Relaxed structures from a DFT study of these cases:
- a 2-atom In cluster on monolayer 1T-HfS2
- a single In adatom on monolayer 1T-HfS2
- a 3-atom In cluster on monolayer 1T-HfS2
- a 4-atom In cluster on monolayer 1T-HfS2
- a 5-atom In cluster on monolayer 1T-HfS2
- a 6-atom In cluster on monolayer 1T-HfS2

They can include metastable forms and reference structures, such as a clean host or a free molecule. Learned potentials proposed many of the starting structures, and made any amorphous part.

A slab (Hf16InS32), relaxed in r2SCAN+rVV10:
49
Lattice="14.534 0 0 7.267 12.5868 0 0 0 21.4" pbc="T T F"
S 3.633 2.101 2.004
S 7.281 2.105 2.02
S 10.902 2.118 2.018
S 14.524 2.105 2.016
S 5.474 5.238 1.983
S 9.102 5.236 2.018
S 12.702 5.235 2.015
S 16.327 5.237 1.98
S 7.288 8.377 1.981
S 10.902 8.38 2.016
S 14.517 8.375 1.98
S 18.168 8.391 1.955
S 9.085 11.538 2.003
S 12.719 11.536 2.004
S 16.357 11.562 1.982
S 19.983 11.563 1.982
Hf 3.632 6.266 3.349
Hf 5.473 9.453 3.348
Hf 16.326 9.452 3.348
Hf 0.008 0.005 3.444
Hf 3.634 0.001 3.441
Hf 7.26 0.005 3.445
Hf 10.9 0.04 3.425
Hf 1.815 3.139 3.445
Hf 5.45 3.138 3.445
Hf 7.302 6.273 3.425
Hf 14.497 6.272 3.426
Hf 9.092 9.444 3.444
Hf 12.71 9.443 3.445
Hf 9.081 3.146 3.484
Hf 12.72 3.145 3.481
Hf 10.901 6.298 3.481
S 1.817 1.049 4.891
S 5.45 1.048 4.891
S 9.086 1.032 4.897
S 12.713 1.034 4.898
S 3.632 4.223 4.865
S 7.254 4.206 4.897
S 10.901 4.196 4.917
S 14.543 4.207 4.901
S 9.069 7.346 4.898
S 12.731 7.345 4.901
S 5.427 7.353 4.856
S 16.37 7.353 4.858
S 7.241 10.474 4.863
S 10.901 10.489 4.891
S 14.557 10.474 4.865
S 18.166 10.463 4.856
In 18.165 8.39 6.874

A slab (Hf16InS32), relaxed in r2SCAN+rVV10:
49
Lattice="14.534 0 0 7.267 12.5868 0 0 0 21.4" pbc="T T F"
S 10.862 8.369 1.933
S 14.573 8.369 1.933
S 12.717 11.583 1.933
S 3.638 2.122 2.013
S 7.261 2.122 2.011
S 10.895 2.101 2.014
S 14.54 2.101 2.016
S 5.45 5.244 2.04
S 9.06 5.238 2.011
S 12.717 5.246 2.006
S 16.374 5.237 2.013
S 7.25 8.374 2.011
S 18.186 8.374 2.011
S 9.085 11.537 2.006
S 16.349 11.537 2.004
S 19.985 11.531 2.014
Hf 12.717 9.44 3.217
Hf 3.63 0.032 3.413
Hf 7.269 0.032 3.411
Hf 10.903 0.001 3.445
Hf 14.531 0.002 3.447
Hf 12.718 3.143 3.447
Hf 10.873 6.274 3.412
Hf 14.561 6.275 3.413
Hf 9.053 9.426 3.412
Hf 16.379 9.427 3.411
Hf 9.085 3.145 3.467
Hf 16.349 3.146 3.471
Hf 5.45 3.156 3.483
Hf 3.642 6.288 3.483
Hf 7.257 6.288 3.482
Hf 19.983 9.443 3.467
S 12.717 7.395 4.831
S 10.946 10.462 4.831
S 14.489 10.463 4.83
S 1.83 1.035 4.891
S 5.451 1.024 4.885
S 9.071 1.035 4.888
S 12.717 1.049 4.89
S 3.629 4.193 4.922
S 7.273 4.193 4.921
S 10.905 4.214 4.889
S 14.528 4.214 4.891
S 5.451 7.348 4.921
S 9.105 7.354 4.884
S 16.329 7.355 4.885
S 7.285 10.484 4.889
S 18.149 10.485 4.888
In 12.717 9.439 6.901

A slab (Hf16InS32), relaxed in PBEsol:
49
Lattice="14.3895 0 0 7.1948 12.4617 0 0 0 21.1873" pbc="T T F"
S 5.417 5.185 1.939
S 16.169 5.185 1.94
S 7.211 8.293 1.939
S 14.374 8.295 1.94
S 17.988 8.309 1.915
S 16.193 11.445 1.939
S 19.781 11.445 1.938
S 3.6 2.078 1.958
S 7.207 2.084 1.972
S 10.793 2.097 1.975
S 14.377 2.085 1.974
S 9.01 5.183 1.974
S 12.574 5.183 1.976
S 10.793 8.293 1.974
S 8.993 11.423 1.958
S 12.593 11.424 1.958
Hf 3.598 6.207 3.321
Hf 5.418 9.359 3.322
Hf 16.168 9.359 3.321
Hf 0.006 0.004 3.408
Hf 3.597 0 3.405
Hf 7.188 0.006 3.409
Hf 10.792 0.038 3.39
Hf 1.799 3.106 3.408
Hf 5.397 3.106 3.409
Hf 8.989 3.113 3.448
Hf 12.593 3.113 3.45
Hf 7.228 6.211 3.39
Hf 10.791 6.234 3.449
Hf 14.356 6.211 3.39
Hf 9 9.35 3.408
Hf 12.583 9.352 3.408
S 3.597 4.181 4.838
S 5.381 7.279 4.838
S 16.204 7.279 4.837
S 7.172 10.371 4.839
S 14.413 10.371 4.838
S 17.987 10.367 4.838
S 1.798 1.037 4.863
S 5.395 1.038 4.863
S 8.997 1.022 4.872
S 12.586 1.022 4.872
S 7.183 4.165 4.872
S 10.79 4.153 4.891
S 14.402 4.165 4.87
S 8.976 7.274 4.871
S 12.606 7.274 4.869
S 10.791 10.384 4.863
In 17.986 8.308 6.821

A slab (Hf16InS32), relaxed in rev-vdW-DF2:
49
Lattice="14.5171 0 0 7.2586 12.5722 0 0 0 21.3752" pbc="T T F"
S 18.146 8.381 1.939
S 3.629 2.096 1.988
S 7.27 2.102 2.001
S 10.888 2.115 2
S 14.506 2.102 2.001
S 5.466 5.23 1.964
S 9.09 5.229 2
S 12.685 5.229 2
S 16.31 5.23 1.964
S 7.277 8.367 1.964
S 10.888 8.369 2.001
S 14.498 8.367 1.964
S 9.073 11.524 1.988
S 12.702 11.524 1.988
S 16.335 11.548 1.964
S 19.958 11.548 1.964
Hf 3.629 6.261 3.348
Hf 5.466 9.442 3.348
Hf 16.31 9.441 3.347
Hf 0.007 0.005 3.44
Hf 3.629 0 3.439
Hf 7.251 0.005 3.441
Hf 10.888 0.04 3.418
Hf 1.814 3.135 3.441
Hf 5.444 3.134 3.441
Hf 7.293 6.266 3.418
Hf 14.482 6.266 3.418
Hf 9.081 9.433 3.441
Hf 12.695 9.433 3.441
Hf 9.07 3.141 3.479
Hf 12.705 3.141 3.479
Hf 10.888 6.29 3.478
S 1.814 1.048 4.9
S 5.445 1.048 4.901
S 9.078 1.032 4.906
S 12.698 1.033 4.906
S 3.63 4.22 4.874
S 7.248 4.202 4.906
S 10.888 4.191 4.926
S 14.528 4.203 4.906
S 5.428 7.343 4.864
S 9.058 7.337 4.906
S 12.718 7.337 4.906
S 16.348 7.343 4.864
S 7.233 10.462 4.874
S 10.888 10.476 4.9
S 14.543 10.462 4.874
S 18.146 10.459 4.864
In 18.146 8.381 6.924

A slab (Hf16In2S32), relaxed in r2SCAN+rVV10:
50
Lattice="14.534 0 0 7.267 12.5868 0 0 0 21.4" pbc="T T F"
S 3.595 2.122 1.886
S 7.301 2.078 1.95
S 5.442 5.298 1.948
S 9.034 11.518 1.947
S 12.752 11.519 1.95
S 10.919 2.078 2.024
S 14.522 2.088 2.016
S 9.077 5.244 2.019
S 12.723 5.241 2.034
S 16.353 5.26 2.015
S 7.238 8.408 2.007
S 10.898 8.398 2.019
S 14.559 8.385 2.023
S 18.169 8.414 2.034
S 16.383 11.52 2.021
S 19.965 11.525 2.035
Hf 5.447 3.165 3.234
Hf 10.884 12.582 3.231
Hf 9.114 3.127 3.423
Hf 16.327 3.162 3.405
Hf 7.262 6.325 3.429
Hf 18.169 6.33 3.446
Hf 9.054 9.427 3.429
Hf 12.75 9.424 3.424
Hf 14.575 12.564 3.409
Hf 21.77 12.567 3.446
Hf 12.72 3.146 3.476
Hf 10.899 6.294 3.456
Hf 14.537 6.292 3.477
Hf 16.359 9.438 3.497
Hf 19.975 9.444 3.505
Hf 18.173 12.58 3.498
S 5.412 1.069 4.821
S 10.901 10.546 4.848
S 1.87 1.03 4.853
S 12.735 1.046 4.924
S 9.053 1.057 4.902
S 3.676 4.159 4.855
S 7.22 4.167 4.85
S 10.885 4.192 4.901
S 14.561 4.179 4.907
S 5.456 7.319 4.92
S 9.072 7.35 4.892
S 16.361 7.329 4.925
S 12.712 7.358 4.901
S 7.291 10.495 4.918
S 14.511 10.511 4.902
S 18.165 10.489 4.95
In 5.488 3.24 6.875
In 10.831 12.502 6.873

A slab (Hf16In2S32, net moment 0.7 μB), relaxed in r2SCAN+rVV10:
50
Lattice="14.534 0 0 7.267 12.5868 0 0 0 21.4" pbc="T T F"
S 10.85 2.068 1.912
S 14.588 2.066 1.911
S 12.717 5.307 1.912
S 3.66 2.074 2.011
S 7.239 2.073 2.011
S 5.451 5.236 2.021
S 9.089 5.242 2.01
S 16.348 5.243 2.006
S 7.275 8.396 2.024
S 10.908 8.427 2.011
S 14.527 8.425 2.01
S 18.161 8.396 2.021
S 9.118 11.526 2.012
S 12.717 11.538 2.047
S 16.315 11.526 2.011
S 19.985 11.544 2.01
Hf 12.72 3.148 3.143
Hf 1.858 3.122 3.401
Hf 9.038 3.119 3.399
Hf 3.633 6.293 3.448
Hf 10.902 6.347 3.404
Hf 14.533 6.341 3.401
Hf 7.315 12.561 3.403
Hf 18.12 12.561 3.4
Hf 5.448 3.148 3.474
Hf 7.267 6.294 3.45
Hf 5.451 9.439 3.45
Hf 9.085 9.44 3.479
Hf 16.35 9.437 3.475
Hf 12.718 9.454 3.494
Hf 10.914 12.58 3.495
Hf 14.519 12.578 3.496
S 12.717 1.106 4.822
S 10.95 4.166 4.822
S 14.482 4.165 4.819
S 1.79 1.065 4.894
S 5.45 1.058 4.938
S 9.111 1.065 4.893
S 3.61 4.189 4.895
S 7.29 4.188 4.894
S 5.45 7.342 4.896
S 9.101 7.326 4.897
S 12.718 7.311 4.894
S 16.333 7.325 4.895
S 7.262 10.513 4.897
S 10.895 10.485 4.938
S 14.541 10.484 4.938
S 18.172 10.513 4.894
In 12.706 3.141 6.537
In 12.712 3.092 9.562

A slab (Hf16In2S32), relaxed in PBEsol:
50
Lattice="14.3895 0 0 7.1948 12.4617 0 0 0 21.1873" pbc="T T F"
S 3.558 2.1 1.848
S 7.228 2.06 1.905
S 5.39 5.25 1.909
S 8.94 11.4 1.909
S 12.622 11.403 1.905
S 10.81 2.057 1.978
S 14.375 2.064 1.971
S 8.985 5.194 1.979
S 12.595 5.19 1.989
S 16.192 5.212 1.97
S 7.167 8.324 1.97
S 10.787 8.315 1.979
S 14.416 8.303 1.978
S 17.992 8.331 1.99
S 16.228 11.401 1.969
S 19.768 11.408 1.99
Hf 5.393 3.137 3.206
Hf 10.772 12.454 3.205
Hf 9.021 3.097 3.39
Hf 12.592 3.115 3.439
Hf 16.163 3.13 3.366
Hf 10.791 6.232 3.423
Hf 14.391 6.231 3.439
Hf 7.19 6.261 3.404
Hf 17.988 6.269 3.413
Hf 8.965 9.334 3.404
Hf 12.621 9.332 3.39
Hf 14.435 12.435 3.359
Hf 21.552 12.441 3.414
Hf 16.198 9.343 3.46
Hf 19.778 9.35 3.473
Hf 17.994 12.455 3.46
S 1.849 1.025 4.829
S 5.369 1.054 4.786
S 3.634 4.117 4.829
S 7.147 4.122 4.83
S 10.796 10.442 4.83
S 8.962 1.042 4.869
S 12.606 1.037 4.897
S 10.776 4.148 4.875
S 14.416 4.138 4.877
S 5.4 7.247 4.898
S 8.984 7.275 4.872
S 12.588 7.286 4.875
S 16.198 7.257 4.897
S 7.216 10.392 4.897
S 14.371 10.41 4.869
S 17.983 10.387 4.923
In 5.401 3.154 6.816
In 10.763 12.439 6.817

A slab (Hf16In2S32), relaxed in rev-vdW-DF2:
50
Lattice="14.5171 0 0 7.2586 12.5722 0 0 0 21.3752" pbc="T T F"
S 3.592 2.117 1.88
S 7.288 2.074 1.94
S 5.433 5.287 1.933
S 9.025 11.509 1.933
S 12.736 11.51 1.94
S 10.909 2.072 2.005
S 14.504 2.085 1.998
S 9.068 5.236 1.994
S 12.712 5.233 2.013
S 16.334 5.255 1.998
S 7.224 8.401 1.981
S 10.887 8.387 1.994
S 14.548 8.375 2.005
S 18.147 8.407 2.018
S 16.363 11.507 2.011
S 19.939 11.512 2.018
Hf 5.44 3.16 3.244
Hf 10.871 12.567 3.243
Hf 9.106 3.123 3.413
Hf 16.307 3.158 3.402
Hf 7.255 6.32 3.414
Hf 10.887 6.286 3.443
Hf 18.147 6.324 3.441
Hf 9.042 9.415 3.414
Hf 12.736 9.411 3.413
Hf 14.556 12.55 3.413
Hf 21.743 12.553 3.441
Hf 12.705 3.142 3.472
Hf 14.519 6.284 3.472
Hf 16.34 9.427 3.498
Hf 19.951 9.434 3.501
Hf 18.152 12.566 3.498
S 5.409 1.068 4.84
S 1.86 1.031 4.866
S 12.72 1.046 4.935
S 9.044 1.06 4.914
S 3.666 4.16 4.866
S 7.224 4.172 4.852
S 10.872 4.189 4.906
S 14.543 4.176 4.917
S 5.453 7.309 4.926
S 9.062 7.34 4.892
S 12.696 7.348 4.906
S 16.342 7.319 4.935
S 7.284 10.481 4.925
S 10.887 10.517 4.852
S 14.492 10.496 4.914
S 18.145 10.477 4.964
In 5.505 3.283 6.932
In 10.795 12.448 6.932

A slab (Hf16In2S32), relaxed in PBEsol:
50
Lattice="14.3895 0 0 7.1948 12.4617 0 0 0 21.1873" pbc="T T F"
S 10.741 2.048 1.874
S 14.441 2.048 1.874
S 12.591 5.251 1.874
S 3.627 2.049 1.967
S 7.165 2.049 1.968
S 5.396 5.182 1.976
S 9.001 5.188 1.966
S 16.182 5.189 1.964
S 7.204 8.313 1.976
S 10.802 8.348 1.967
S 14.38 8.348 1.967
S 17.978 8.313 1.975
S 9.033 11.412 1.967
S 12.591 11.423 2.005
S 16.148 11.412 1.967
S 19.786 11.431 1.965
Hf 12.592 3.116 3.126
Hf 1.844 3.087 3.366
Hf 5.395 3.115 3.441
Hf 8.947 3.086 3.365
Hf 3.597 6.231 3.41
Hf 7.195 6.231 3.411
Hf 10.795 6.286 3.366
Hf 14.387 6.284 3.365
Hf 5.396 9.346 3.411
Hf 8.995 9.347 3.441
Hf 16.187 9.345 3.44
Hf 7.244 12.436 3.365
Hf 17.938 12.436 3.365
Hf 12.591 9.363 3.464
Hf 10.806 12.454 3.464
Hf 14.374 12.453 3.465
S 12.591 1.083 4.799
S 10.831 4.131 4.8
S 14.35 4.131 4.799
S 5.396 1.048 4.916
S 1.772 1.054 4.869
S 9.02 1.054 4.869
S 3.574 4.148 4.868
S 7.218 4.148 4.868
S 12.591 7.239 4.869
S 5.396 7.269 4.866
S 9.01 7.253 4.868
S 16.172 7.252 4.868
S 7.189 10.408 4.868
S 10.783 10.38 4.916
S 14.398 10.379 4.916
S 17.993 10.408 4.867
In 12.588 3.114 6.474
In 12.589 3.06 9.482

A slab (Hf16In2S32, net moment 0.5 μB), relaxed in rev-vdW-DF2:
50
Lattice="14.5171 0 0 7.2586 12.5722 0 0 0 21.3752" pbc="T T F"
S 10.837 2.065 1.901
S 14.568 2.065 1.9
S 12.703 5.296 1.898
S 3.659 2.07 1.992
S 7.229 2.07 1.994
S 5.444 5.229 2.004
S 9.076 5.236 1.99
S 16.329 5.237 1.988
S 7.267 8.386 2.004
S 10.895 8.42 1.992
S 14.51 8.421 1.992
S 18.138 8.386 2.005
S 9.108 11.513 1.995
S 12.703 11.525 2.029
S 16.297 11.513 1.996
S 19.961 11.529 1.993
Hf 12.703 3.142 3.154
Hf 1.86 3.116 3.394
Hf 9.028 3.116 3.395
Hf 3.629 6.286 3.443
Hf 7.258 6.286 3.443
Hf 10.889 6.339 3.394
Hf 14.516 6.338 3.393
Hf 5.444 9.428 3.444
Hf 7.304 12.547 3.4
Hf 18.102 12.547 3.4
Hf 5.443 3.143 3.472
Hf 9.073 9.429 3.473
Hf 12.703 9.445 3.491
Hf 16.332 9.428 3.473
Hf 10.902 12.564 3.492
Hf 14.503 12.564 3.493
S 12.703 1.099 4.833
S 10.93 4.168 4.827
S 14.476 4.168 4.827
S 1.789 1.064 4.902
S 5.444 1.056 4.948
S 9.099 1.064 4.903
S 3.605 4.184 4.904
S 7.281 4.184 4.903
S 5.444 7.333 4.904
S 9.091 7.316 4.903
S 12.703 7.303 4.9
S 16.314 7.316 4.903
S 7.253 10.498 4.905
S 10.881 10.472 4.947
S 14.524 10.472 4.948
S 18.152 10.498 4.905
In 12.705 3.155 6.591
In 12.705 3.088 9.672

A slab (Hf16In3S32, net moment 0.8 μB), relaxed in r2SCAN+rVV10:
51
Lattice="14.534 0 0 7.267 12.5868 0 0 0 21.4" pbc="T T F"
S 10.971 2.112 1.926
S 9.156 5.283 1.881
S 7.337 8.435 1.881
S 20.031 11.591 1.926
S 3.603 2.083 2.043
S 7.233 2.081 1.975
S 14.566 2.116 2.042
S 5.419 5.226 1.98
S 16.323 5.226 2.043
S 12.746 5.251 2.043
S 10.931 8.409 2.029
S 14.513 8.377 2.047
S 18.136 8.37 1.975
S 12.694 11.527 2.047
S 16.353 11.539 2.03
S 9.103 11.56 2.043
Hf 9.102 3.148 3.246
Hf 7.29 6.306 3.233
Hf 5.46 9.454 3.247
Hf 10.936 0.02 3.384
Hf 5.411 3.124 3.423
Hf 10.916 6.299 3.433
Hf 18.128 6.271 3.423
Hf 16.324 9.424 3.436
Hf 9.095 9.451 3.434
Hf 14.506 12.572 3.437
Hf 14.532 0.024 3.467
Hf 12.738 3.132 3.467
Hf 16.341 3.141 3.526
Hf 14.52 6.285 3.516
Hf 12.708 9.435 3.513
Hf 10.885 12.579 3.515
S 7.304 4.226 4.835
S 5.494 7.36 4.835
S 12.685 1.03 4.911
S 5.468 1.068 4.912
S 9.097 1.095 4.852
S 3.662 4.212 4.913
S 10.837 4.165 4.874
S 9.021 7.306 4.865
S 12.675 7.32 4.949
S 16.376 7.348 4.912
S 7.209 10.449 4.875
S 10.86 10.464 4.95
S 14.551 10.499 4.911
S 18.214 10.477 4.853
S 1.79 1.031 4.962
S 14.505 4.181 4.961
In 9.141 3.024 6.874
In 7.26 6.288 6.861
In 19.907 9.549 6.874

A slab (Hf16In3S32, net moment 0.9 μB), relaxed in r2SCAN+rVV10:
51
Lattice="14.534 0 0 7.267 12.5868 0 0 0 21.4" pbc="T T F"
S 12.8 5.292 1.84
S 10.857 2.07 1.948
S 14.611 2.084 1.924
S 9.038 5.22 1.948
S 10.927 8.465 1.924
S 3.664 2.091 2.043
S 7.223 2.072 2.021
S 5.435 5.226 2.03
S 16.381 5.252 2.017
S 7.278 8.393 2.045
S 14.556 8.414 2.017
S 16.327 11.533 2.03
S 19.991 11.546 2.045
S 9.125 11.562 1.992
S 12.727 11.568 2.043
S 18.168 8.392 2.053
Hf 12.736 3.147 3.175
Hf 10.911 6.309 3.175
Hf 1.843 3.125 3.438
Hf 9.026 3.113 3.381
Hf 7.226 6.27 3.431
Hf 14.55 6.303 3.41
Hf 9.096 9.482 3.433
Hf 12.712 9.474 3.438
Hf 7.309 12.577 3.433
Hf 18.128 12.563 3.43
Hf 3.634 0 3.515
Hf 5.431 3.139 3.513
Hf 18.157 6.292 3.488
Hf 5.459 9.445 3.475
Hf 16.345 9.433 3.489
Hf 14.518 12.574 3.513
S 10.934 4.215 4.785
S 14.463 4.166 4.845
S 12.656 7.296 4.845
S 1.787 1.057 4.924
S 9.1 1.078 4.897
S 12.713 1.131 4.854
S 3.6 4.185 4.939
S 7.3 4.194 4.897
S 5.465 7.33 4.913
S 9.153 7.298 4.854
S 16.307 7.317 4.926
S 7.283 10.498 4.903
S 10.892 10.459 4.924
S 14.508 10.465 4.939
S 18.165 10.508 4.913
S 5.444 1.045 4.967
In 12.738 3.082 6.663
In 10.854 6.343 6.661
In 11.745 4.687 9.163

A slab (Hf16In3S32), relaxed in r2SCAN+rVV10:
51
Lattice="14.534 0 0 7.267 12.5868 0 0 0 21.4" pbc="T T F"
S 10.951 2.1 1.948
S 9.134 5.266 1.899
S 7.311 8.425 1.899
S 20.011 11.581 1.948
S 3.602 2.08 2.034
S 7.237 2.079 1.969
S 14.549 2.106 2.03
S 5.418 5.226 1.964
S 12.73 5.236 2.035
S 16.32 5.226 2.034
S 10.914 8.399 2.023
S 14.511 8.377 2.043
S 18.136 8.374 1.969
S 12.694 11.525 2.043
S 16.354 11.54 2.029
S 9.083 11.553 2.035
Hf 7.288 6.305 3.249
Hf 9.1 3.153 3.26
Hf 5.464 9.451 3.261
Hf 10.939 0.022 3.392
Hf 5.409 3.129 3.423
Hf 10.919 6.301 3.433
Hf 18.132 6.267 3.423
Hf 16.324 9.418 3.436
Hf 9.099 9.453 3.434
Hf 14.501 12.575 3.436
Hf 14.538 0.028 3.466
Hf 12.744 3.136 3.466
Hf 16.346 3.144 3.51
Hf 14.523 6.282 3.504
Hf 12.707 9.434 3.505
Hf 10.885 12.584 3.504
S 7.303 4.225 4.84
S 5.494 7.359 4.84
S 1.805 1.039 4.95
S 12.695 1.036 4.919
S 5.472 1.069 4.913
S 9.101 1.093 4.854
S 3.665 4.214 4.916
S 10.85 4.177 4.887
S 14.52 4.19 4.95
S 9.037 7.315 4.877
S 12.691 7.329 4.936
S 16.379 7.352 4.913
S 7.225 10.455 4.887
S 10.876 10.473 4.937
S 14.554 10.501 4.911
S 18.214 10.482 4.854
In 9.156 3.043 6.882
In 7.29 6.306 6.866
In 19.93 9.554 6.882

A slab (Hf16In3S32), relaxed in r2SCAN+rVV10:
51
Lattice="14.534 0 0 7.267 12.5868 0 0 0 21.4" pbc="T T F"
S 12.727 5.201 1.902
S 10.938 8.412 1.902
S 3.651 2.111 2.029
S 7.246 2.09 2.043
S 10.889 2.095 2.029
S 14.553 2.114 2.013
S 5.44 5.212 2.013
S 9.05 5.217 1.96
S 16.392 5.216 1.971
S 7.237 8.373 1.968
S 14.548 8.422 1.962
S 18.146 8.376 2.028
S 19.986 11.54 2.044
S 9.091 11.588 1.965
S 12.721 11.564 2.023
S 16.344 11.556 2.041
Hf 10.908 6.283 3.256
Hf 14.541 6.277 3.277
Hf 9.096 9.455 3.257
Hf 14.541 0.038 3.441
Hf 12.718 3.129 3.42
Hf 7.237 6.267 3.421
Hf 19.952 9.413 3.434
Hf 12.736 9.459 3.405
Hf 16.337 9.474 3.449
Hf 3.636 0.031 3.458
Hf 7.257 0.004 3.503
Hf 10.901 0.005 3.489
Hf 1.849 3.142 3.468
Hf 5.451 3.139 3.514
Hf 9.047 3.135 3.452
Hf 3.653 6.262 3.452
S 9.124 7.358 4.845
S 1.811 1.043 4.921
S 9.087 1.063 4.931
S 12.733 1.07 4.907
S 3.621 4.208 4.947
S 7.284 4.221 4.93
S 14.522 4.241 4.888
S 10.91 4.251 4.874
S 5.463 7.338 4.901
S 12.71 7.307 4.851
S 16.309 7.317 4.884
S 7.311 10.464 4.864
S 10.867 10.452 4.873
S 14.513 10.459 4.919
S 18.17 10.473 4.909
S 5.436 1.038 4.95
In 10.839 6.201 6.869
In 14.671 6.266 6.893
In 9.036 9.585 6.886

A slab (Hf16In3S32), relaxed in r2SCAN+rVV10:
51
Lattice="14.534 0 0 7.267 12.5868 0 0 0 21.4" pbc="T T F"
S 10.9 2.099 1.837
S 3.634 2.067 2.018
S 7.229 2.071 1.963
S 14.572 2.07 1.963
S 5.457 5.241 2.04
S 16.343 5.241 2.04
S 9.089 5.291 1.964
S 12.712 5.291 1.964
S 7.296 8.407 2.02
S 10.9 8.426 2.037
S 14.505 8.407 2.02
S 18.167 8.4 2.039
S 9.114 11.519 2.035
S 12.687 11.519 2.035
S 16.307 11.519 1.961
S 20.028 11.518 1.961
Hf 10.901 0 3.248
Hf 9.084 3.147 3.252
Hf 12.717 3.146 3.251
Hf 1.837 3.12 3.441
Hf 5.431 3.121 3.442
Hf 7.28 6.324 3.442
Hf 10.9 6.338 3.435
Hf 14.521 6.324 3.441
Hf 5.483 9.436 3.44
Hf 16.317 9.436 3.44
Hf 7.306 12.564 3.432
Hf 14.495 12.564 3.432
Hf 3.634 6.294 3.472
Hf 9.095 9.446 3.515
Hf 12.705 9.446 3.515
Hf 10.9 12.575 3.509
S 9.124 1.07 4.846
S 12.678 1.07 4.846
S 10.901 4.149 4.849
S 1.79 1.058 4.925
S 5.477 1.059 4.925
S 3.634 4.183 4.902
S 7.324 4.162 4.868
S 14.478 4.162 4.867
S 5.462 7.35 4.903
S 9.088 7.313 4.928
S 12.713 7.314 4.928
S 16.338 7.35 4.902
S 7.244 10.508 4.926
S 14.557 10.508 4.926
S 18.168 10.555 4.865
S 10.9 10.491 4.972
In 8.981 3.205 6.881
In 12.83 3.2 6.88
In 18.162 12.467 6.875

A slab (Hf16In3S32), relaxed in r2SCAN+rVV10:
51
Lattice="14.534 0 0 7.267 12.5868 0 0 0 21.4" pbc="T T F"
S 10.866 2.066 1.934
S 14.593 2.067 1.942
S 9.039 5.23 1.934
S 12.773 5.277 1.862
S 10.903 8.458 1.942
S 3.651 2.078 2.031
S 7.221 2.071 2.007
S 5.429 5.229 2.024
S 16.363 5.236 2.017
S 7.275 8.395 2.039
S 14.533 8.407 2.017
S 18.165 8.39 2.049
S 16.326 11.527 2.024
S 19.992 11.543 2.039
S 9.109 11.553 2.014
S 12.709 11.563 2.031
Hf 12.735 3.146 3.194
Hf 10.909 6.308 3.194
Hf 1.851 3.122 3.44
Hf 9.027 3.114 3.378
Hf 7.229 6.264 3.428
Hf 14.554 6.305 3.41
Hf 9.098 9.482 3.44
Hf 12.713 9.482 3.439
Hf 7.31 12.578 3.441
Hf 18.123 12.569 3.427
Hf 3.641 0.004 3.515
Hf 5.439 3.137 3.497
Hf 18.16 6.288 3.48
Hf 5.456 9.443 3.473
Hf 16.342 9.437 3.48
Hf 14.52 12.582 3.497
S 10.928 4.211 4.791
S 1.796 1.064 4.932
S 9.105 1.079 4.899
S 12.717 1.121 4.858
S 3.617 4.193 4.928
S 7.304 4.199 4.899
S 14.482 4.177 4.86
S 5.469 7.333 4.912
S 9.147 7.306 4.857
S 12.675 7.307 4.86
S 16.323 7.326 4.913
S 7.285 10.499 4.905
S 10.903 10.463 4.932
S 14.523 10.476 4.928
S 18.169 10.51 4.912
S 5.457 1.052 4.957
In 12.749 3.09 6.653
In 10.867 6.348 6.651
In 11.86 4.752 9.157

A slab (Hf16In3S32), relaxed in PBEsol:
51
Lattice="14.3895 0 0 7.1948 12.4617 0 0 0 21.1873" pbc="T T F"
S 8.958 5.162 1.921
S 12.602 5.15 1.862
S 16.228 5.167 1.927
S 7.164 8.289 1.929
S 10.83 8.328 1.863
S 14.406 8.337 1.92
S 9.002 11.472 1.921
S 3.618 2.091 1.98
S 7.171 2.07 1.996
S 10.778 2.074 1.987
S 14.408 2.094 1.968
S 5.38 5.156 1.968
S 17.964 8.291 1.986
S 16.179 11.442 1.996
S 19.787 11.425 2.001
S 12.596 11.454 1.976
Hf 10.799 6.22 3.228
Hf 9.007 9.361 3.23
Hf 14.398 6.216 3.251
Hf 3.601 0.032 3.421
Hf 14.398 0.037 3.405
Hf 1.833 3.11 3.428
Hf 8.956 3.103 3.419
Hf 12.591 3.099 3.386
Hf 3.615 6.2 3.42
Hf 7.162 6.202 3.385
Hf 19.755 9.319 3.402
Hf 12.611 9.368 3.368
Hf 16.174 9.38 3.419
Hf 7.185 0.006 3.468
Hf 10.791 0.005 3.453
Hf 5.397 3.108 3.48
S 10.799 4.205 4.85
S 12.584 7.243 4.822
S 9.027 7.28 4.817
S 7.237 10.362 4.842
S 10.766 10.351 4.846
S 1.795 1.036 4.892
S 5.381 1.026 4.925
S 8.998 1.052 4.906
S 12.607 1.059 4.879
S 3.582 4.164 4.92
S 7.212 4.179 4.903
S 14.381 4.193 4.861
S 16.149 7.246 4.862
S 5.409 7.264 4.874
S 14.367 10.356 4.893
S 17.99 10.37 4.885
In 10.75 6.158 6.817
In 14.501 6.203 6.843
In 8.96 9.466 6.833

A slab (Hf16In3S32), relaxed in rev-vdW-DF2:
51
Lattice="14.5171 0 0 7.2586 12.5722 0 0 0 21.3752" pbc="T T F"
S 9.04 5.21 1.949
S 12.714 5.203 1.891
S 10.924 8.4 1.895
S 14.531 8.408 1.949
S 9.084 11.572 1.947
S 3.652 2.108 2.008
S 7.231 2.084 2.024
S 10.873 2.091 2.01
S 14.539 2.115 1.987
S 5.433 5.2 1.994
S 16.369 5.215 1.955
S 7.231 8.362 1.956
S 18.122 8.364 2.007
S 16.322 11.546 2.023
S 19.96 11.528 2.024
S 12.708 11.552 2.007
Hf 10.894 6.275 3.263
Hf 14.526 6.271 3.286
Hf 9.086 9.446 3.263
Hf 14.525 0.041 3.428
Hf 9.034 3.128 3.445
Hf 12.704 3.125 3.408
Hf 3.65 6.255 3.446
Hf 7.226 6.258 3.417
Hf 12.724 9.449 3.403
Hf 19.927 9.402 3.425
Hf 16.318 9.465 3.445
Hf 3.633 0.032 3.453
Hf 7.248 0.004 3.503
Hf 10.887 0.006 3.484
Hf 1.85 3.138 3.456
Hf 5.445 3.135 3.514
S 1.808 1.045 4.926
S 9.079 1.062 4.942
S 12.72 1.071 4.912
S 7.279 4.216 4.939
S 10.896 4.234 4.878
S 14.508 4.226 4.894
S 5.456 7.332 4.908
S 9.105 7.348 4.853
S 12.694 7.304 4.864
S 16.299 7.314 4.891
S 10.862 10.444 4.883
S 14.497 10.445 4.932
S 7.293 10.459 4.868
S 18.15 10.461 4.918
S 5.428 1.035 4.963
S 3.613 4.203 4.954
In 10.825 6.184 6.903
In 14.664 6.254 6.93
In 9.02 9.58 6.92
